B11 AuTi(100) surface, 9.9 Å thick; r2SCAN meta-GGA; near-Fermi-level density of states (DOS, window half-width ≈ 0.2 eV) 0.806 states/eV per atom
PtIrCaSi2 [Cmme]; r2SCAN meta-GGA; near-Fermi-level density of states (DOS, window half-width ≈ 0.4 eV) 0.344 states/eV per atom
Sn4Zr2S5ClSe6 [P3m1], mid pair; mBEEF (remark: doubtful: it includes the strain energy of another functional's geometry); binding energy Eb of the defect pair (negative for attraction) 0.204 eV
La3Li3Bi3Sb [Cc]; MACE-MPA-0 (machine-learned potential); bulk elastic modulus 41 GPa